r2SCAN predicts that SrRuZnGa2 [P4/mmm] has a spectral width of the hyperbolic regime of 0.00 eV and a mean interband ε″ (800–2500 nm) of 2.1.

r2SCAN predicts that La<sub>4</sub>NiRh [P2<sub>1</sub>/m] has a spectral width of the hyperbolic regime of 0.00 eV and a mean interband ε″ (800–2500 nm) of 45.

r2SCAN gives Sc<sub>2</sub>TiNbN<sub>4</sub> [P2/m] a spectral width of the hyperbolic regime of 0.18 eV and a mean interband ε″ (800–2500 nm) of 14.

r2SCAN predicts that BaRh<sub>2</sub>In<sub>2</sub> [C2/m] has a spectral width of the hyperbolic regime of 0.00 eV and a mean interband ε″ (800–2500 nm) of 41.

r2SCAN gives Ca4ZnGa2 [R-3m] a spectral width of the hyperbolic regime of 0.00 eV and a mean interband ε″ (800–2500 nm) of 32.

r2SCAN gives Pt<sub>5</sub>Sb<sub>2</sub> [Cmcm] a spectral width of the hyperbolic regime of 0.00 eV and a mean interband ε″ (800–2500 nm) of 45.

r2SCAN predicts that LaAu4Sn6 [I-42m] has a spectral width of the hyperbolic regime of 0.00 eV and a mean interband ε″ (800–2500 nm) of 62.

r2SCAN gives AuGe<sub>5</sub>Se<sub>4</sub> [I4/mmm] a spectral width of the hyperbolic regime of 0.00 eV and a mean interband ε″ (800–2500 nm) of 42.